First-principles data

(101)-oriented alpha-cristobalite SiO2 with 4.9 Q3 Si-OH surface sites per nm², band of the rock of CH3 bonded to N (mixed with the antisymmetric N-C stretch of CH3 bonded to N; the 3rd highest in wavenumber of 3 such; 6 modes per cell) at the reacting site after the step Mg-O-H* + Hf(NMe2)4 → Mg-O-Hf(NMe2)3* + HNMe2 (earlier: MgCp2 binds at O-H and loses Cp as CpH, then H2O replaces the grafted group's Cp with OH, releasing CpH), 1.6 nm² cell by DFT-PBEsol (remark: not checked against measurements; the product may have lower forms) => integrated IR absorption intensity per cell, polarised along the surface normal 15 km/mol
β-Si3N4(0001) with 6.0 NH2/nm² and 6.0 NH/nm², band of the antisymmetric C-H stretch of CH3 bonded to C (2 modes per cell) at the reacting site after the step N-H* + Si(nPr)(OMe)3 → N-Si(nPr)(OMe)2* + MeOH, 1.5 nm² cell by DFT-PBEsol (remark: not checked against measurements; the product may have lower forms; rough, from few k-points) => infrared band strength per cell, summed over the two in-plane axes 52 km/mol